| Formula | Space group | Case | Method | Elastic strain energy [meV/atom] | Shear stress σ_s [GPa] |
|---|---|---|---|---|---|
| MgS2 | No. 166 | under +3% shear between [0001] and [1-100] | GGA-PBEsol | 1.390 | 0.730 |